DFT results

compound; space group; system; functional; ⁶⁹Ga quadrupole coupling constant [MHz]; Voronoi spin population of the atom [electrons]
wurtzite GaN; P6_3mc, #186; rhodium substitutional on gallium (RhGa), charge +1, spin 1/2, about C1 symmetry, nucleus: Ga with 4 N at 1.93 to 1.97 Å, 3.19 Å from the atom with the most spin; DD-PBE0 on HSE06 geometries; 11.4; 0.000